Computed values

At the RPBE level, MgCuGa<sub>2</sub> [Cmcm] (slab: large) (remark: −0.61 eV on another face) shows an adsorption energy of CO calculated with the RPBE functional of -0.37 eV.

According to DFT-PBEsol, FrSm<sub>63</sub> [Fm-3m] has a bulk modulus of 39 GPa.

According to r2SCAN with the RPA's correction, IrGe2 [Fm-3m] has a RPA-corrected average energy of a set of vacancies of 1.55 eV.

According to r2SCAN+rVV10, Cs<sub>8</sub>(SH)<sub>3</sub>(SeH)<sub>3</sub>S·H<sub>2</sub>O [Pm] (spin polarisation off) has a V/N of 25.5 A^3/atom.

At the DFT (r2SCAN) level, Ba<sub>3</sub>IrO<sub>6</sub> [P2<sub>1</sub>/c] shows a bulk modulus of 96 GPa.

At the DFT (r2SCAN) level, Li<sub>2</sub>BiCu<sub>4</sub>O<sub>8</sub> [I4/mmm] shows a bulk modulus of 115 GPa.

At the DFT (r2SCAN) level, SmNiSn [Pnma] (remark: 4f moments left out) shows a net spin moment of 0.00 μB per atom.

At the DFT (r2SCAN) level, LaCuGe [P63/mmc] shows a bulk modulus of 83 GPa.

At the DFT (r2SCAN) level, CaPt [Pnma] shows a bulk modulus of 66 GPa.

At the DFT (r2SCAN) level, ScNiC<sub>2</sub> [P4/nmm] shows a formation enthalpy of -0.37 eV per atom.

According to PET-MAD corrected by r2SCAN+rVV10, by classical dynamics, AgTaMoS4 [P2/m] (remark: an upper limit) has a base-10 logarithm of the tracer self-diffusion coefficient of silver at 600 K with no defects introduced (value or upper bound) of -8.14 log₁₀ of cm²/s.

At the r2SCAN+rVV10 level, PbTe<sub>15</sub>S<sub>7</sub>O<sub>52</sub>(SO<sub>4</sub>) [P1] (spin polarisation off) shows a crystallographic density D<sub>x</sub> of 4.76 g/cm3 and a cohesive energy (E<sub>coh</sub>) of 4.04 eV per atom.

According to DFT (r2SCAN), NaTl<sub>3</sub>Cr<sub>2</sub>V<sub>2</sub>Cl<sub>12</sub>(110) [P1] has a surface energy of 0.10 J/m2.

At the DFT (r2SCAN) level, SrCaInTaO<sub>6</sub> [Pc] shows a net spin moment of 0.00 μB per atom.

At the r2SCAN+rVV10 level, PdIn<sub>2</sub>I<sub>8</sub>(20-1) [C2/m] shows a surface energy of 0.11 J/m2.

At the DFT (r2SCAN) level, AgCd<sub>8</sub>(100) [I4/mmm] shows a surface energy of 0.52 J/m2.